Calculated properties

When the Ta-N pair (Ta on Ru's site and interstitial N) in Ru (P6₃/mmc, no. 194) (cell with 96 lattice sites, defect–defect distance 3.63 Å, 2 bridging host atoms, N 6-fold coordinated to Ru) is calculated with r2SCAN meta-GGA (remark: not checked against measurements), the binding energy of the complex (positive if association is favoured) is 0.083 eV.
When the Cu-Cl pair (Cu on Mo's site and Cl on Mo's site) in Mo (Im-3m, no. 229) (108-site supercell, pair separation 2.87 Å, lattice-site separation 3.15 Å, 4 common host neighbors) is calculated with RPBE on rescaled r2SCAN geometries (remark: the same calculation in r2SCAN missed its lab check on indium's pairs in Cu and Ag), the binding energy of the complex (positive if association is favoured) is 0.365 eV.